Simulation summary

compound & space group & case & theory & calculated band gap [eV] & expt. \\
\hline
AlAs$_{2}$B & #160 & (0001)-plane biaxial strain: +1.6% & DFT (PBE) & 0.43 & - \\
LiF (lithium fluoride) & - & - & GW (G₀W₀@PBE) & 13.67 & band gap = 13.6 eV (NaCl structure) \\
hcp lithium & #194 & - & DFT (PBE) & 0.00 & Li (phase not stated): band gap = 0 eV (a metal, no gap) \\
wurtzite magnesium selenide & #186 & under biaxial strain of +2% in the (0001) plane, other dimensions fixed & PBE0@PBE & 3.99 & unstrained MgSe (zincblende, F-43m): band gap = 4.0 eV \\
WMoN2 & Imm2 & - & DFT (PBEsol) & 0.00 & - \\
CNVW & #160 & - & RPBE & 0.00 & - \\
hexagonal vanadium disilicide & - & - & DFT (PBE) & 0.00 & band gap = 0 eV (a metal, no gap) \\
BaMg$_{2}$Sb$_{2}$ & #164 & (0001)-plane biaxial strain: -1.6% & HSE06@PBE & 1.38 & - \\
zinc-blende ZnO & - & - & HSEsol & 2.28 & band gap = 3.27 eV (zinc blende) \\
RuIr & P-6m2 & on the lattice of LiIr & DFT (PBEsol) & 0.00 & - \\
GaBP2 & P-4m2 & - & GW (G₀W₀@PBE) & 1.10 & - \\
rock-salt lithium chloride & - & - & PW91 & 6.54 & band gap = 9.4 eV (NaCl structure) \\
LiMgPtSn & F-43m & - & DFT (PBEsol) & 0.00 & - \\
dolomite CaMgC2O6 & R-3 & at 4 GPa & DFT (PBE) & 5.13 & - \\
half-Heusler NiSbTi & - & - & optB88-vdW & 0.00 & - \\
AlGeNa & #129 & - & DFT (r2SCAN) & 0.00 & - \\